DFT results

Q: What does HSE06@PBE give for AsB$_{3}$O$_{6}$ (space group #5) (under uniaxial strain of +3% in the [001] direction)?
A: The calculated minimum direct band gap is 6.247 eV.